DFT results

Formula & Space group & Theory & Result \\
\hline
AgRhF7 & Pnma & DFT-r2SCAN & NN Rh–F separation 1.81 Å; NN Ag–F separation 2.02 Å \\
Pd$_{5}$Mg$_{2}$Te & No. 55 & DFT-r2SCAN & NN Mg–Pd separation 2.67 Å; NN Pd–Te separation 2.71 Å \\